DFT results

Compound	Space group	Method	Result
Ca2H2Te	I4/mmm, no. 139	DFT (r2SCAN)	conduction-band density-of-states effective mass 0.70 m0; effective density of states in the conduction band at 300 K 1.5e+19 cm⁻³; energy of the next conduction band above the lowest one 1.25 eV; hole eff. mass 0.54 m0; hole DOS mass m_dh 4.4 m0; effective density of states in the valence band at 300 K 2.3e+20 cm⁻³
Tl2FeCrF6	I4/mmm, no. 139	r²SCAN+U	conduction-band density-of-states effective mass 0.49 m0; effective density of states in the conduction band at 300 K 8.5e+18 cm⁻³; energy difference from the first conduction band to the next with the same spin 0.49 eV; hole eff. mass 6.7 m0; hole DOS mass m_dh 14 m0; effective density of states in the valence band at 300 K 1.3e+21 cm⁻³
RbKLi2Se2	P4mm, no. 99	r²SCAN+rVV10	conduction-band density-of-states effective mass 0.30 m0; effective density of states in the conduction band at 300 K 4.1e+18 cm⁻³; energy of the next conduction band above the lowest one 0.84 eV; hole eff. mass 1.4 m0; hole DOS mass m_dh 3.1 m0; effective density of states in the valence band at 300 K 1.4e+20 cm⁻³
Ra2NiWO6	Fm-3m, no. 225	r²SCAN+U	conduction-band density-of-states effective mass 4.1 m0; effective density of states in the conduction band at 300 K 2.1e+20 cm⁻³; energy difference from the first conduction band to the next with the same spin 0.07 eV; hole eff. mass 3.5 m0; hole DOS mass m_dh 8.0 m0; effective density of states in the valence band at 300 K 5.7e+20 cm⁻³
NaBa2CeF8	I-4m2	r²SCAN+U	conduction-band density-of-states effective mass 39 m0; effective density of states in the conduction band at 300 K 6.1e+21 cm⁻³; energy difference from the first conduction band to the next with the same spin 0.00 eV; energy separation to the opposite-spin conduction band minimum 0.81 eV; hole DOS mass m_dh 29 m0; effective density of states in the valence band at 300 K 3.9e+21 cm⁻³
C18H14O4	P-1	r²SCAN+rVV10	conduction-band density-of-states effective mass 7.3 m0; effective density of states in the conduction band at 300 K 5e+20 cm⁻³; energy of the next conduction band above the lowest one 0.00 eV; hole eff. mass 43 m0; hole DOS mass m_dh 20 m0; effective density of states in the valence band at 300 K 2.3e+21 cm⁻³
Rb3Sr2NpSe6	C2/m, no. 12	r²SCAN+rVV10	conduction-band density-of-states effective mass 5.3 m0; effective density of states in the conduction band at 300 K 3e+20 cm⁻³; energy difference from the first conduction band to the next with the same spin 0.01 eV; hole eff. mass 5.7 m0; hole DOS mass m_dh 7.7 m0; effective density of states in the valence band at 300 K 5.4e+20 cm⁻³
KAgYBr6	C2, no. 5	r²SCAN+rVV10	conduction-band density-of-states effective mass 6.2 m0; effective density of states in the conduction band at 300 K 3.9e+20 cm⁻³; energy difference from the first conduction band to the next with the same spin 3.71 eV; hole eff. mass 7.3 m0; hole DOS mass m_dh 8.5 m0; effective density of states in the valence band at 300 K 6.2e+20 cm⁻³
Mg2ZnO3	Cmc2_1, no. 36	DFT (r2SCAN)	conduction-band density-of-states effective mass 0.34 m0; effective density of states in the conduction band at 300 K 5e+18 cm⁻³; energy of the next conduction band above the lowest one 4.43 eV; hole eff. mass 3.8 m0; hole DOS mass m_dh 4.2 m0; effective density of states in the valence band at 300 K 2.1e+20 cm⁻³
Ba2GeSb4S10	P4_2/mbc, no. 135	r²SCAN+rVV10	conduction-band density-of-states effective mass 0.45 m0; effective density of states in the conduction band at 300 K 7.4e+18 cm⁻³; energy of the next conduction band above the lowest one 0.23 eV; hole eff. mass 1.1 m0; hole DOS mass m_dh 0.99 m0; effective density of states in the valence band at 300 K 2.5e+19 cm⁻³
K3NpO4(O2)2	P2_1/c, no. 14	DFT (r2SCAN)	conduction-band density-of-states effective mass 38 m0; effective density of states in the conduction band at 300 K 5.9e+21 cm⁻³; energy difference from the first conduction band to the next with the same spin 0.00 eV; hole eff. mass 50 m0; hole DOS mass m_dh 19 m0; effective density of states in the valence band at 300 K 2e+21 cm⁻³
C4H13GaN2	P-1, no. 2	r²SCAN+rVV10	conduction-band density-of-states effective mass 0.70 m0; effective density of states in the conduction band at 300 K 1.5e+19 cm⁻³; energy of the next conduction band above the lowest one 1.10 eV; hole eff. mass 4.7 m0; hole DOS mass m_dh 6.6 m0; effective density of states in the valence band at 300 K 4.3e+20 cm⁻³
Sr3GaSb3	P21/c	r²SCAN+rVV10	conduction-band density-of-states effective mass 1.2 m0; effective density of states in the conduction band at 300 K 3.1e+19 cm⁻³; energy of the next conduction band above the lowest one 0.00 eV; hole eff. mass 0.42 m0; hole DOS mass m_dh 0.43 m0; effective density of states in the valence band at 300 K 7e+18 cm⁻³
CaMo2O4	Fd-3m, no. 227	r²SCAN+U	conduction-band density-of-states effective mass 0.48 m0; effective density of states in the conduction band at 300 K 8.4e+18 cm⁻³; energy difference from the first conduction band to the next with the same spin 0.27 eV; hole eff. mass 6.2 m0; hole DOS mass m_dh 8.3 m0; effective density of states in the valence band at 300 K 6e+20 cm⁻³
C10H12Cl2N4O2Zn	P-1, no. 2	r²SCAN+rVV10	conduction-band density-of-states effective mass 14 m0; effective density of states in the conduction band at 300 K 1.3e+21 cm⁻³; energy of the next conduction band above the lowest one 0.14 eV; hole eff. mass 13 m0; hole DOS mass m_dh 11 m0; effective density of states in the valence band at 300 K 9.2e+20 cm⁻³
SrSiF6	Fm-3m	DFT (r2SCAN)	conduction-band density-of-states effective mass 0.63 m0; effective density of states in the conduction band at 300 K 1.3e+19 cm⁻³; energy of the next conduction band above the lowest one 2.36 eV; hole eff. mass 9.4 m0; hole DOS mass m_dh 29 m0; effective density of states in the valence band at 300 K 4e+21 cm⁻³
Ba2V3O8(OH)	P21/m	r²SCAN+U	conduction-band density-of-states effective mass 10 m0; effective density of states in the conduction band at 300 K 8.5e+20 cm⁻³; energy difference from the first conduction band to the next with the same spin 0.52 eV; hole DOS mass m_dh 21 m0; effective density of states in the valence band at 300 K 2.4e+21 cm⁻³; spacing between the uppermost valence band and the next one of like spin 0.20 eV
Rb2KScBr6	P2_1/c, no. 14	r²SCAN+rVV10	conduction-band density-of-states effective mass 7.8 m0; effective density of states in the conduction band at 300 K 5.4e+20 cm⁻³; energy of the next conduction band above the lowest one 0.00 eV; hole eff. mass 22 m0; hole DOS mass m_dh 20 m0; effective density of states in the valence band at 300 K 2.3e+21 cm⁻³
CoRhF6	C2	r²SCAN+U	conduction-band density-of-states effective mass 2.1 m0; effective density of states in the conduction band at 300 K 7.7e+19 cm⁻³; energy difference from the first conduction band to the next with the same spin 2.26 eV; energy separation to the opposite-spin conduction band minimum 2.10 eV; hole eff. mass 7.2 m0; hole DOS mass m_dh 8.8 m0
Li4Sc3PuS8	R-3m, no. 166	DFT (r2SCAN)	conduction-band density-of-states effective mass 0.76 m0; effective density of states in the conduction band at 300 K 1.7e+19 cm⁻³; energy difference from the first conduction band to the next with the same spin 0.00 eV; energy separation to the opposite-spin conduction band minimum 0.12 eV; hole eff. mass 6.6 m0; hole DOS mass m_dh 3.1 m0
Cs2CoBr4	P2_1/m, no. 11	r²SCAN+U+rVV10	conduction-band density-of-states effective mass 14 m0; effective density of states in the conduction band at 300 K 1.3e+21 cm⁻³; energy difference from the first conduction band to the next with the same spin 0.00 eV; hole eff. mass 5.9 m0; hole DOS mass m_dh 7.0 m0; effective density of states in the valence band at 300 K 4.6e+20 cm⁻³
Y2Bi2O7	Cm	DFT (r2SCAN)	conduction-band density-of-states effective mass 3.6 m0; effective density of states in the conduction band at 300 K 1.7e+20 cm⁻³; energy of the next conduction band above the lowest one 1.93 eV; hole eff. mass 3.3 m0; hole DOS mass m_dh 5.0 m0; effective density of states in the valence band at 300 K 2.8e+20 cm⁻³
CdBeTe2	Pmn2_1, no. 31	r²SCAN+rVV10	conduction-band density-of-states effective mass 0.51 m0; effective density of states in the conduction band at 300 K 9.1e+18 cm⁻³; energy of the next conduction band above the lowest one 0.17 eV; hole eff. mass 0.50 m0; hole DOS mass m_dh 1.5 m0; effective density of states in the valence band at 300 K 4.5e+19 cm⁻³
Li4ZnMnO6	C2, no. 5	r²SCAN+U	conduction-band density-of-states effective mass 8.9 m0; effective density of states in the conduction band at 300 K 6.7e+20 cm⁻³; energy difference from the first conduction band to the next with the same spin 0.01 eV; hole eff. mass 2.1 m0; hole DOS mass m_dh 4.7 m0; effective density of states in the valence band at 300 K 2.5e+20 cm⁻³
K2MnGeBr6	R-3, no. 148	r²SCAN+U+rVV10	conduction-band density-of-states effective mass 0.96 m0; effective density of states in the conduction band at 300 K 2.4e+19 cm⁻³; energy difference from the first conduction band to the next with the same spin 0.40 eV; hole eff. mass 1.6 m0; hole DOS mass m_dh 2.2 m0; effective density of states in the valence band at 300 K 8.2e+19 cm⁻³
Cs3Cr2Cl9	P6_3/mmc, no. 194	r²SCAN+U+rVV10	conduction-band density-of-states effective mass 8.3 m0; effective density of states in the conduction band at 300 K 6e+20 cm⁻³; energy difference from the first conduction band to the next with the same spin 0.00 eV; hole eff. mass 22 m0; hole DOS mass m_dh 13 m0; effective density of states in the valence band at 300 K 1.1e+21 cm⁻³
NaLiCdF4	Imma, no. 74	DFT (r2SCAN)	conduction-band density-of-states effective mass 0.63 m0; effective density of states in the conduction band at 300 K 1.3e+19 cm⁻³; energy of the next conduction band above the lowest one 3.47 eV; hole eff. mass 4.3 m0; hole DOS mass m_dh 4.2 m0; effective density of states in the valence band at 300 K 2.2e+20 cm⁻³
ZrSnSi2O7	C2, no. 5	DFT (r2SCAN)	conduction-band density-of-states effective mass 1.7 m0; effective density of states in the conduction band at 300 K 5.7e+19 cm⁻³; energy of the next conduction band above the lowest one 0.26 eV; hole eff. mass 2.4 m0; hole DOS mass m_dh 3.8 m0; effective density of states in the valence band at 300 K 1.9e+20 cm⁻³
YPdF6	P-1, no. 2	DFT (r2SCAN)	conduction-band density-of-states effective mass 10 m0; effective density of states in the conduction band at 300 K 8.4e+20 cm⁻³; energy difference from the first conduction band to the next with the same spin 0.54 eV; hole eff. mass 22 m0; hole DOS mass m_dh 15 m0; effective density of states in the valence band at 300 K 1.4e+21 cm⁻³
Ce3CrN6	Cmc2_1, no. 36	DFT (r2SCAN)	conduction-band density-of-states effective mass 38 m0; effective density of states in the conduction band at 300 K 5.9e+21 cm⁻³; energy of the next conduction band above the lowest one 0.00 eV; hole eff. mass 2.7 m0; hole DOS mass m_dh 4.6 m0; effective density of states in the valence band at 300 K 2.5e+20 cm⁻³
C13H11Cl2CuN3OS	P-1, no. 2	r²SCAN+rVV10	conduction-band density-of-states effective mass 7.0 m0; effective density of states in the conduction band at 300 K 4.6e+20 cm⁻³; energy difference from the first conduction band to the next with the same spin 0.00 eV; energy separation to the opposite-spin conduction band minimum 1.63 eV; hole eff. mass 6.7 m0; hole DOS mass m_dh 4.3 m0
CaZnGe2N4	I-4, no. 82	DFT (r2SCAN)	conduction-band density-of-states effective mass 0.21 m0; effective density of states in the conduction band at 300 K 2.4e+18 cm⁻³; energy of the next conduction band above the lowest one 1.57 eV; hole eff. mass 2.7 m0; hole DOS mass m_dh 3.9 m0; effective density of states in the valence band at 300 K 1.9e+20 cm⁻³